compound & space group & system & functional & remark & result \\
\hline
K4ZnSb2 & R-3m & - & B1WC & - & volume per atom 42 A^3/atom \\
SnTaBa2O6 & P4/mmm & - & HSE03 & - & theoretical band gap E_g 0.0 eV \\
Al4P2AsSb & Pmm2 & - & PET-MAD-S 1.6 (machine-learned potential) & - & elastic Debye temperature θ_D 399.2 K \\
NiPt2Fe3 & P4/mmm & - & HSE & doubtful: the cells may be in different spin or electronic states, so their differences needn't come from the stated change & total magnetic moment per atom 2.0 Bohr magnetons per atom \\
InSb & - & uniaxial strain ε = +2% along [110] & r²SCAN & - & elastic strain energy 2.408 meV atom⁻¹; σ (uniaxial, tension positive) 1.118 GPa \\
Ti5Si & Cmmm & - & DFT-LDA & doubtful: it includes the strain energy of another functional's geometry & formation energy from the elements -0.3 eV/atom \\
CaRbH2F & P4/mmm & - & r²SCAN & without LO-TO splitting & ω_max(Γ) 1148 cm-1 \\
RhKSSe & R3m & - & PBEsol+DMFT & - & largest lasting magnetic moment of any d shell in the paramagnetic regime 0.026 μ_B; maximum short-time (τ = 0) d-shell moment 1.162 μ_B \\
Al2In2N3As & Cm & using the In2Al2N3P cell parameters & GGA-PBEsol & - & theoretical band gap E_g 0.0 eV \\
Ga2InN2As & Imm2 & - & r²SCAN & - & crystallographic density D_x 6.308 g/cm^3; average nearest-neighbour interatomic distance 2.088 Å; lattice parameter along the a axis 3.201 Å; lattice constant b 11.63 Å; c lattice constant 5.051 Å; mean distance between the nitrogen site and the 4 closest atoms 2.027 Å \\
PbMn2 & P6_3/mmc & - & GGA-PBEsol & - & total magnetic moment per atom 2.0 Bohr magnetons per atom \\
Al5Pt4Cu & P4/m & - & TPSS & doubtful: it includes the strain energy of another functional's geometry & formation energy from the elements -0.8 eV/atom \\
AgZn2GaS4 & I-42m & - & DFT-LDA & - & hole effective mass (harmonic mean over directions) 0.530 m0; modulus of rigidity (Hill average) 30.58 GPa; VRH Young's modulus 81.75 GPa; elastic stiffness constant C11 109.3 GPa; elastic stiffness constant C12 71.69 GPa; elastic stiffness constant C13 70.67 GPa \\
ZrGe & Cmcm & - & GGA-PBEsol & - & formation energy from the elements -0.9 eV/atom \\
ZnNiRuY2 & Imm2 & under biaxial strain of +1% in the (001) plane & GGA-PBEsol & without LO-TO splitting & ω_max(Γ) 207 cm-1 \\
Ca2Zn3S4Se & I-4m2 & - & GGA-PBEsol & without LO-TO splitting & ω_max(Γ) 350 cm-1 \\